DFT results

Formula  Functional  Remark  Electron barrier [eV]  Hole barrier [eV]
AuAl2/6H-SiC(0001) contact  r²SCAN with HSE06 band edges  this method failed its lab check  1.61  1.30
Ba/GaP(110) contact  r²SCAN with HSE06 band edges  this method failed a lab check: a barrier's change between two contacts on one III–V crystal; this method failed a lab check: a barrier's change between two nitrides or other such compounds on Si or Ge  1.06  1.17